{"compound": "RuIr3", "space_group": "P4/mmm", "system": "neutral Ru vacancy, 32-atom cell, Ir-rich", "method": "SG4", "formation energy E_f [eV]": 2.67}
{"compound": "YNiGa", "space_group": "Pnma", "method": "r2SCAN", "lattice parameter a [Å]": 6.913, "b [Å]": 4.294, "unit cell dimension c [Å]": 7.205, "ρ [g/cm^3]": 6.749, "mean NN distance [Å]": 2.602, "closest atom–atom distance [Å]": 2.481}
{"compound": "moncheite (PtTe₂)", "system": "Pt-site Ca (Ca_Pt), 1 in 18", "method": "LDA", "DOS within ~0.4 eV of E_F [states/eV per atom]": 0.392}
{"compound": "Sc₄CuAg₃O₈", "space_group": "Imm2", "method": "SevenNet-0 (machine-learned potential)", "bulk modulus B_0 [GPa]": 126}
{"compound": "beta-H₂CoO₂", "method": "r2SCAN+rVV10+SOC", "magnetic moment per atom [μB per atom]": 0.60}
{"compound": "ordered K₀.₅Na₀.₅TlO", "space_group": "Cm", "system": "Tl-site Zn (Zn_Tl) (site 1 of 2), 1 in 12", "method": "r2SCAN", "lattice parameter a [Å]": 13.02, "b [Å]": 3.540, "unit cell dimension c [Å]": 6.050, "⟨d_NN⟩ (dopant site, 3-fold coordination) [Å]": 1.917, "relative change in mean atomic volume [%]": 0.658}
{"compound": "RuPt4NiGe4", "space_group": "Amm2", "system": "neutral C interstitial, 30-atom cell, from the pure elements", "method": "HSE06", "remark": "doubtful: it includes the strain energy of another functional's geometry", "formation energy E_f [eV]": 1.74}
{"compound": "HfPd3", "space_group": "Pm-3m", "system": "Ti substituting for Hf, 1 in 8", "method": "PBEsol", "remark": "doubtful", "energy of substitution [eV]": 0.79}
{"compound": "(010)-oriented TiTaMo₂ surface", "space_group": "Cmcm", "system": "8.9 Å film", "method": "HSE06", "work function Φ [eV]": 4.69}
{"compound": "SrRhCoSi₂", "space_group": "I4̄m2", "system": "neutral vacant Co site (Va_Co), 25-atom cell, from the pure elements", "method": "MACE-MPA-0 (machine-learned potential)", "formation energy E_f [eV]": 1.58}
{"compound": "BaZnSe2", "space_group": "Pnma", "system": "(001) surface, 7.6 Å film", "method": "HSE06", "E_surf [J m⁻²]": 0.50}
{"compound": "(100)-oriented Ba₂HgAsBi surface", "space_group": "Cmc2₁", "system": "9.6 Å film", "method": "HISS", "valence band maximum below the vacuum level [eV]": 3.61}
{"compound": "Mg₂Ga₅", "space_group": "I4/mmm", "system": "Mg-site Cu (Cu_Mg), 1 in 12", "method": "PBEsol", "DOS within ~0.4 eV of E_F [states/eV per atom]": 0.278}
{"compound": "Li2ZnSiS4", "space_group": "I-4", "system": "(100) surface, 13.8 Å film", "experimental value": "bulk Li2ZnSiS4 (orthorhombic): band gap 3.9 eV", "method": "HSE06", "calculated energy band gap [eV]": 4.02}
{"compound": "TiTaFeCo", "space_group": "F4̄3m", "method": "PBEsol", "DOS within ~0.2 eV of E_F [states/eV per atom]": 0.842, "avg. Fermi velocity v_F [10⁵ m/s]": 3.256, "spin polarization near E_F [%]": 42.03, "Voigt–Reuss–Hill shear modulus [GPa]": 72.72, "Hill Young's modulus E_H [GPa]": 196.0, "elastic tensor component C11 [GPa]": 316.3}
{"compound": "K2NiF4-type Ca₂SiO₄", "method": "r2SCAN", "calculated maximum gap around the Fermi energy [eV]": 4.915, "calculated HOMO-LUMO energy gap ΔE_HL [eV]": 4.915}
{"compound": "GaAlS₃", "space_group": "Pnma", "system": "neutral vacant Al site (Va_Al), 40-atom cell, from the pure elements", "method": "r2SCAN", "remark": "doubtful: the cell, or its vacuum, may be too small for this result", "formation energy E_f [eV]": 5.13}
{"compound": "Rb₃MnH₅", "space_group": "I4/mcm", "system": "Mn-site Co (Co_Mn), 1 in 4", "method": "HSE06", "remark": "not the ground state", "calculated maximum gap around the Fermi energy [eV]": 3.379, "calculated HOMO-LUMO energy gap ΔE_HL [eV]": 3.379, "net spin magnetic moment per cell [μB]": 18, "largest on-site spin moment [μB]": 4.392}
{"compound": "(100)-oriented LaGa₃ surface", "space_group": "C2/m", "system": "10.9 Å film", "method": "HSEsol", "work function Φ [eV]": 3.74}
{"compound": "ordered Sn₁.₅Si₁.₅C", "space_group": "Pmm2", "method": "TM", "calculated energy band gap [eV]": 0.00}
{"compound": "(110)-oriented Sc₅Pt₄Zn surface", "space_group": "P4/mmm", "system": "9.4 Å film", "method": "optB88-vdW", "DOS within ~0.2 eV of E_F [states/eV per atom]": 0.683}
{"compound": "face-centered cubic Ag", "system": "substitutional Zr atom (Zr_Ag), 1 in 27", "method": "SCAN+rVV10", "remark": "doubtful", "DOS within ~0.4 eV of E_F [states/eV per atom]": 0.381}
{"compound": "BeCd₄SSe₄", "space_group": "R3m", "method": "HSE06", "lattice parameter a [Å]": 4.161, "unit cell dimension c [Å]": 51.72, "ρ [g/cm^3]": 5.183, "mean NN distance [Å]": 2.495, "closest atom–atom distance [Å]": 2.194}
{"compound": "ZrNi₄In", "space_group": "F4̄3m", "method": "SOGGA", "DOS within ~0.4 eV of E_F [states/eV per atom]": 0.829}
{"compound": "ordered InGaS₁.₅Te₁.₅", "system": "S-site P (P_S) (site 1 of 3) in a sheet, 1 in 6", "method": "r2SCAN", "lattice parameter a [Å]": 3.855, "b [Å]": 6.767, "thickness between the outermost atoms [Å]": 8.151, "⟨d_NN⟩ (dopant site, 3-fold coordination) [Å]": 2.342, "relative change in area per atom [%]": -0.653}
{"compound": "ScCuGe", "space_group": "P6̄2m", "method": "HSE06", "remark": "doubtful: it includes the strain energy of another functional's geometry", "formation energy per atom [eV/atom]": -0.74}
{"compound": "AgInTeSe", "space_group": "P21", "method": "MS0", "remark": "doubtful: it includes the strain energy of another functional's geometry", "mixing enthalpy with respect to P21 AgInTe₂ and P21 AgInSe₂ [meV atom⁻¹]": 10.30}
{"compound": "BaP₂O₄H₄", "space_group": "Ccce", "system": "neutral H interstitial (Hᵢ), 44-atom cell", "method": "r2SCAN+D3(BJ)", "net spin magnetic moment per cell [μB]": 1, "largest on-site spin moment [μB]": 0.102}
{"compound": "(100)-oriented Li₂TlAsS₄ surface", "space_group": "I4̄2m", "system": "13.2 Å film", "method": "rev-vdW-DF2", "electron affinity χ [eV]": 4.48}
{"compound": "Mg₂Pt", "space_group": "I4/mcm", "method": "HSE12s", "calculated energy band gap [eV]": 0.00}
{"compound": "BeZn3Te4", "space_group": "P-4m2", "system": "Se substituting for Te (next to 2 Be and 2 Zn), 1 in 16", "method": "r2SCAN", "lattice parameter a [Å]": 4.218, "unit cell dimension c [Å]": 11.99, "⟨d_NN⟩ (dopant site, 4-fold coordination) [Å]": 2.420, "relative change in mean atomic volume [%]": -1.418}
{"compound": "Ag₂AuSn", "space_group": "P4/mmm", "system": "neutral Sn-on-Au antisite (Sn_Au), 32-atom cell, from the pure elements", "method": "PBEsol", "formation energy E_f [eV]": 0.56}